{"formula": "ZrMo2O8", "sg": "P-3m1", "case": "at 3 GPa", "xc": "LDA", "calculated smallest direct gap [eV]": 3.048}
{"formula": "Ca8Zn6AlCd", "sg": "Cmmm", "xc": "PBEsol", "volume [Å³ per atom]": 24.0}
{"formula": "ScHfGa4", "sg": "F-43m", "case": "at the lattice parameters of ScHfAl4", "xc": "r2SCAN", "mean distance to the nearest neighbour [Å]": 2.795, "mean distance from the Ga site to its 6 nearest neighbours [Å]": 2.645}
{"formula": "Na2ZnSiSe4", "sg": "I-4", "case": "P = 4 GPa", "xc": "TASK", "mean electron effective mass [electron masses]": 1.00}